Relaxed structures from a DFT study of cyclo[CH(SiCl)CHCHCHCH] adsorbed on Si-terminated HfSi(210) (axes b < c < a)

They can include metastable forms and reference structures, such as a clean host or a free molecule. Learned potentials proposed many of the starting structures, and made any amorphous part.

A slab (C5ClH5Hf24Si25), relaxed in rev-vdW-DF2 with the first 20 atoms held:
60
Lattice="11.48 0 0 -4.7718 9.3161 0 0 0 22.5" pbc="T T F"
Si 0.788 1.233 6
Si 4.815 4.577 6
Si -1.598 5.891 6
Si 2.429 9.235 6
Hf 9.566 1.217 6.156
Hf 3.223 2.393 6.156
Hf 7.18 5.875 6.156
Hf 0.837 7.051 6.156
Hf 6.514 2.595 6.669
Hf 0.172 3.771 6.669
Hf 4.129 7.253 6.669
Hf -2.214 8.428 6.669
Si 4.923 0.411 6.825
Si 8.95 3.754 6.825
Si 2.537 5.069 6.825
Si 6.564 8.412 6.825
Si 2.329 3.303 8.543
Si 7.395 4.618 8.543
Si -0.057 7.961 8.543
Si 5.009 9.276 8.543
Hf 4.684 4.621 8.749
Hf 0.738 1.113 8.76
Hf -1.644 5.767 8.758
Hf 2.301 9.274 8.758
Hf 4.033 1.337 9.236
Hf 9.175 2.486 9.249
Hf 1.65 5.994 9.221
Hf 6.789 7.139 9.249
Si -2.312 8.419 9.342
Si 6.449 2.531 9.35
Si 0.067 3.765 9.388
Si 4.074 7.182 9.394
Hf 2.237 3.319 11.21
Hf 7.384 4.534 11.183
Hf -0.152 8.046 11.17
Hf 5.005 9.198 11.19
Si -0.158 2.08 11.345
Si 4.962 3.324 11.296
Si -2.522 6.74 11.309
Si 2.601 8.037 11.338
Hf 1.601 0.092 11.622
Hf 6.732 1.261 11.625
Hf -0.797 4.75 11.76
Hf 4.357 5.9 11.791
Si 1.534 5.995 11.906
Si 4.001 1.202 12.057
Si 9.034 2.527 12.06
Si 6.69 7.216 12.058
Si 2.185 4.444 13.544
H -2.196 5.738 14.154
H -0.747 3.516 14.437
Cl 4.155 5.512 14.351
C -1.135 5.695 14.408
C -0.377 4.54 14.508
C -0.338 6.823 14.84
H -0.668 7.862 14.82
C 0.973 4.912 15.026
C 0.888 6.373 15.241
H 1.719 6.981 15.594
H 1.334 4.31 15.876

A slab (C5ClH5Hf24Si25), relaxed in rev-vdW-DF2 with the first 20 atoms held:
60
Lattice="11.48 0 0 -4.7718 9.3161 0 0 0 22.5" pbc="T T F"
Si 0.788 1.233 6
Si 4.815 4.577 6
Si -1.598 5.891 6
Si 2.429 9.235 6
Hf 9.566 1.217 6.156
Hf 3.223 2.393 6.156
Hf 7.18 5.875 6.156
Hf 0.837 7.051 6.156
Hf 6.514 2.595 6.669
Hf 0.172 3.771 6.669
Hf 4.129 7.253 6.669
Hf -2.214 8.428 6.669
Si 4.923 0.411 6.825
Si 8.95 3.754 6.825
Si 2.537 5.069 6.825
Si 6.564 8.412 6.825
Si 2.329 3.303 8.543
Si 7.395 4.618 8.543
Si -0.057 7.961 8.543
Si 5.009 9.276 8.543
Hf 2.299 9.279 8.749
Hf 0.741 1.109 8.758
Hf 4.687 4.616 8.758
Hf -1.648 5.771 8.76
Hf 4.036 1.336 9.222
Hf 9.175 2.481 9.249
Hf 1.647 5.995 9.236
Hf 6.789 7.144 9.249
Si 0.074 3.761 9.342
Si 6.46 2.523 9.395
Si 4.063 7.189 9.35
Si -2.319 8.423 9.388
Hf 2.233 3.387 11.17
Hf 7.391 4.54 11.19
Hf -0.149 7.976 11.209
Hf 4.998 9.191 11.183
Si -0.135 2.082 11.31
Si 4.987 3.379 11.338
Si -2.543 6.738 11.345
Si 2.576 7.982 11.296
Hf -0.785 4.75 11.622
Hf 4.346 5.919 11.625
Hf 1.589 0.091 11.761
Hf 6.744 1.242 11.791
Si 3.92 1.336 11.908
Si 9.076 2.558 12.058
Si 1.616 5.859 12.057
Si 6.648 7.185 12.059
Si -0.199 9.098 13.544
H 0.19 1.056 14.155
Cl 6.542 0.854 14.351
C 1.251 1.015 14.413
H -3.124 8.154 14.429
C -2.759 9.179 14.508
H 1.708 3.181 14.84
C 2.043 2.144 14.854
C 3.36 0.237 15.029
C 3.269 1.696 15.254
H 4.097 2.305 15.613
H -1.047 8.947 15.874

A slab (C5ClH5Hf24Si25), relaxed in rev-vdW-DF2 with the first 20 atoms held:
60
Lattice="11.48 0 0 -4.7718 9.3161 0 0 0 22.5" pbc="T T F"
Si 0.788 1.233 6
Si 4.815 4.577 6
Si -1.598 5.891 6
Si 2.429 9.235 6
Hf 9.566 1.217 6.156
Hf 3.223 2.393 6.156
Hf 7.18 5.875 6.156
Hf 0.837 7.051 6.156
Hf 6.514 2.595 6.669
Hf 0.172 3.771 6.669
Hf 4.129 7.253 6.669
Hf -2.214 8.428 6.669
Si 4.923 0.411 6.825
Si 8.95 3.754 6.825
Si 2.537 5.069 6.825
Si 6.564 8.412 6.825
Si 2.329 3.303 8.543
Si 7.395 4.618 8.543
Si -0.057 7.961 8.543
Si 5.009 9.276 8.543
Hf 4.687 4.611 8.75
Hf 0.737 1.104 8.766
Hf -1.641 5.766 8.758
Hf 2.306 9.269 8.751
Hf 4.026 1.346 9.236
Hf 9.184 2.491 9.247
Hf 1.642 5.993 9.233
Hf 6.79 7.144 9.24
Si 6.456 2.525 9.345
Si 0.082 3.751 9.347
Si 4.065 7.17 9.398
Si -2.312 8.428 9.384
Hf 2.245 3.347 11.184
Hf 7.417 4.499 11.173
Hf -0.127 8.01 11.176
Hf 4.97 9.183 11.211
Si 4.965 3.349 11.339
Si -2.451 6.72 11.327
Si 2.551 7.977 11.316
Si -0.129 2.062 11.358
Hf 6.756 1.253 11.617
Hf -0.778 4.72 11.625
Hf 1.611 0.07 11.761
Hf 4.353 5.92 11.803
Si 6.765 7.073 11.931
Si 4.022 1.227 12.028
Si 1.575 5.87 12.038
Si 9.057 2.547 12.059
Si 5.547 8.294 13.553
Cl 4.308 6.407 14.367
H -1.46 9.116 14.351
H 1.018 1.156 14.452
C 1.137 0.076 14.561
C -2.442 8.692 14.56
H -1.92 6.558 15.046
C -2.678 7.339 15.004
C 6.773 8.473 15.057
C 7.485 7.204 15.33
H 6.99 6.3 15.682
H 6.163 8.873 15.883

A slab (C5ClH5Hf24Si25), relaxed in rev-vdW-DF2 with the first 20 atoms held:
60
Lattice="11.48 0 0 -4.7718 9.3161 0 0 0 22.5" pbc="T T F"
Si 0.788 1.233 6
Si 4.815 4.577 6
Si -1.598 5.891 6
Si 2.429 9.235 6
Hf 9.566 1.217 6.156
Hf 3.223 2.393 6.156
Hf 7.18 5.875 6.156
Hf 0.837 7.051 6.156
Hf 6.514 2.595 6.669
Hf 0.172 3.771 6.669
Hf 4.129 7.253 6.669
Hf -2.214 8.428 6.669
Si 4.923 0.411 6.825
Si 8.95 3.754 6.825
Si 2.537 5.069 6.825
Si 6.564 8.412 6.825
Si 2.329 3.303 8.543
Si 7.395 4.618 8.543
Si -0.057 7.961 8.543
Si 5.009 9.276 8.543
Hf 2.301 9.269 8.749
Hf 0.745 1.107 8.758
Hf 4.692 4.611 8.75
Hf -1.649 5.762 8.766
Hf 4.028 1.335 9.233
Hf 9.176 2.486 9.239
Hf 1.641 6.004 9.236
Hf 6.798 7.149 9.247
Si 4.07 7.183 9.345
Si -2.304 8.409 9.347
Si 6.451 2.512 9.398
Si 0.074 3.77 9.384
Hf 2.259 3.352 11.176
Hf 7.356 4.524 11.211
Hf -0.141 8.005 11.184
Hf 5.032 9.157 11.172
Si -0.064 2.062 11.327
Si 4.937 3.318 11.316
Si 2.579 8.007 11.339
Si -2.515 6.72 11.358
Hf 1.608 0.062 11.625
Hf 4.37 5.911 11.617
Hf 6.739 1.262 11.804
Hf -0.775 4.729 11.76
Si 9.152 2.415 11.931
Si 3.961 1.212 12.038
Si 1.636 5.885 12.027
Si 6.671 7.205 12.059
Si 7.935 3.635 13.552
Cl 6.695 1.743 14.367
H 0.924 4.468 14.352
H -1.375 5.814 14.455
C -0.055 4.04 14.559
C -1.252 4.735 14.562
H 0.477 1.907 15.039
C -0.285 2.684 14.999
C 9.161 3.81 15.056
C 9.878 2.542 15.324
H 9.387 1.636 15.673
H 8.55 4.204 15.885

A slab (C5ClH5Hf24Si25), relaxed in rev-vdW-DF2 with the first 20 atoms held:
60
Lattice="11.48 0 0 -4.7718 9.3161 0 0 0 22.5" pbc="T T F"
Si 0.788 1.233 6
Si 4.815 4.577 6
Si -1.598 5.891 6
Si 2.429 9.235 6
Hf 9.566 1.217 6.156
Hf 3.223 2.393 6.156
Hf 7.18 5.875 6.156
Hf 0.837 7.051 6.156
Hf 6.514 2.595 6.669
Hf 0.172 3.771 6.669
Hf 4.129 7.253 6.669
Hf -2.214 8.428 6.669
Si 4.923 0.411 6.825
Si 8.95 3.754 6.825
Si 2.537 5.069 6.825
Si 6.564 8.412 6.825
Si 2.329 3.303 8.543
Si 7.395 4.618 8.543
Si -0.057 7.961 8.543
Si 5.009 9.276 8.543
Hf 2.302 9.281 8.746
Hf 0.737 1.107 8.765
Hf 4.685 4.617 8.757
Hf -1.648 5.772 8.762
Hf 4.031 1.339 9.248
Hf 9.177 2.472 9.212
Hf 1.643 6.003 9.234
Hf 6.804 7.132 9.243
Si 6.445 2.528 9.39
Si 0.072 3.773 9.373
Si 4.071 7.19 9.355
Si -2.307 8.42 9.358
Hf 2.242 3.352 11.181
Hf 7.33 4.582 11.164
Hf -0.137 8.009 11.18
Hf 5.003 9.177 11.234
Si -0.136 2.101 11.307
Si 2.566 7.999 11.296
Si 4.945 3.331 11.361
Si -2.516 6.734 11.353
Hf 1.588 0.097 11.637
Hf 4.372 5.911 11.625
Hf -0.756 4.764 11.748
Hf 6.741 1.255 11.779
Si 9.023 2.672 11.874
Si 1.646 5.896 12.041
Si 3.969 1.202 12.06
Si 6.681 7.188 12.065
Si 9.328 0.975 13.595
Cl 7.112 1.038 14.342
H -0.54 5.523 14.384
C -0.617 4.433 14.459
C -1.791 3.722 14.6
H 1.552 3.807 14.642
H 8.679 4.128 14.601
C 0.502 3.519 14.684
C 10.008 2.302 14.916
C 0.016 2.278 14.962
H 0.606 1.387 15.176
H 9.52 1.969 15.851
